Computed values

Q: What does HSE06 give for KCdSb (space group Pnma, orthorhombic)?
A: The calculated band gap is 0.69 eV.

Task: estimate the r²SCAN result for AgPd3O3 (space group Pmm2, orthorhombic).
Answer: density 8.48 g/cm³, energy above competing phases 140 meV/atom, cohesive energy 3.75 eV/atom and states at Fermi level 0.54 per eV per atom

Task: estimate the r2SCAN+rVV10 result for Rb3(NO2)I2 (space group C2).
Answer: net moment 0.00 μB/atom

Task: estimate the r²SCAN result for BiTaO4 (space group C2/c, monoclinic).
Answer: shear modulus 62 GPa and Young's modulus 163 GPa